First-principles data

At the DFT-r2SCAN level, ScSbSe [P4/nmm, tetragonal] shows an average volume per atom of 23 Å^3/atom.

At the DFT-r2SCAN level, Sc2Nb3Ge3 [Amm2, orthorhombic] shows a bulk modulus K of 140 GPa.

According to the study of a defect (r2SCAN+rVV10, against HSE06's band edges), Nb incorporated on the Mo sublattice in molybdenum disulphide [P63/mmc, hexagonal] has a defect formation energy for a midgap Fermi level, minimized over the allowed atomic chemical potentials of -0.33 eV.

At the DFT-r2SCAN level, Ag2CrF8 [P21/c, monoclinic] shows a highest magnetic moment on any atom of 1.56 μ_B, a μ0M of 0.00 T and an energy gain of the FM state over the most stable alternative spin configuration of -42 meV per magnetic atom.

According to DFT-r2SCAN, NaZrNi [Cmcm, orthorhombic] has a highest magnetic moment on any atom of 0.06 μ_B, a μ0M of 0.00 T, an unsigned degree of spin polarisation at EF of 0.00 % and an energy gain of the FM state over the most stable alternative spin configuration of -7 meV per magnetic atom.

At the DFT-r2SCAN level, CaSnGeO5 [C2/c, monoclinic] shows a mass per unit volume of 5.03 g/cc, a decomposition energy ΔEd (compound minus competing phases) of -14 meV atom⁻¹ and an atomization energy per atom of 5.19 eV atom⁻¹.

According to DFT-r2SCAN, a neutral missing O atom in silver perrhenate [I41/a, tetragonal] has a vacancy-induced change in total magnetic moment of 0.00 μ_B.

At the DFT-r2SCAN level, the (211) surface of HfTiRe [Imma] shows a surface formation energy of 2.6 J/m2.

According to DFT-r2SCAN, Pd6CuTe [C2/m] has a total magnetic moment per atom of 0.0 μB per atom.

At the r2SCAN+rVV10 level, MgAlAsTe [R3m, rhombohedral] shows a formation enthalpy of -0.7 eV atom⁻¹.

According to DFT-r2SCAN, Nb2ReMn3 [P63/mmc, hexagonal] has a lowest E_f (antisite pair) of 0.26 eV.

At the DFT-r2SCAN level, LuFeAl [Amm2, orthorhombic] shows a formation enthalpy of -0.3 eV atom⁻¹.